compound; space group; case; method; remark; result
FeIr4In3; P4/mmm, tetragonal; +2.4% biaxial strain in the (001) plane; GGA-PBEsol; -; "density of states within about 0.2 eV of the Fermi level 0.479 states/eV per atom; spin polarisation near the Fermi level -34.80 %; largest spin moment on one atom 3.208 μB; orbital moment of the most magnetic element 0.092 μB; energy relative to the unstrained cell 8.409 meV/atom; mean in-plane stress, positive in tension 2.695 GPa"
V5CoPb2; P-4m2; -; DFT-LDA; doubtful: the average over energy may be far from the value at the Fermi level itself, and can even change the other way; density of states within about 0.2 eV of the Fermi level 0.965 states/eV per atom
VHfS2Se2; C2/m; -; SCAN+rVV10; -; "density of states within about 0.2 eV of the Fermi level 0.307 states/eV per atom; spin polarisation near the Fermi level 72.17 %; largest spin moment on one atom 1.396 μB"
ε-Ag3Sn; -; +2% biaxial strain in the (100) plane; HSE; doubtful; "density of states within about 0.2 eV of the Fermi level 0.251 states/eV per atom; energy relative to the unstrained cell 5.758 meV/atom"
Au3Ni4; C2/m, monoclinic; -; GGA-PBEsol; -; "density of states within about 0.2 eV of the Fermi level 1.528 states/eV per atom; spin polarisation near the Fermi level -69.14 %; largest spin moment on one atom 0.441 μB"
HfTi2SSe5; P3m1, trigonal; -; DFT-LDA; -; density of states within about 0.2 eV of the Fermi level 0.237 states/eV per atom
CaMgCd2Al2; P-3m1, trigonal; on the lattice of CaMgZn2Al2; DFT-LDA; -; density of states within about 0.2 eV of the Fermi level 0.345 states/eV per atom
NbPt2Se3Te3; P3m1, trigonal; -; r²SCAN+D3(BJ); -; density of states within about 0.2 eV of the Fermi level 0.445 states/eV per atom